glassy GeO$_2$, reaction Ge-O + H2 → Ge-H + H-O of one molecule with one Ge-O bond, at the saddle point for breaking a typical 1.76 Å bond between the Ge under attack (4 O neighbors) and the leaving O (2 Ge neighbors, bond angle 126°) by r²SCAN+rVV10 (remark: a learned potential made the glass; reducing the cations instead may be far more favourable) -> Bader charge on the attacked Ge atom 2.39 e, leaving O Bader charge -1.22 e, net Bader charge on the reacting molecule's attacking H -0.39 e, net Bader charge on the transferring H 0.46 e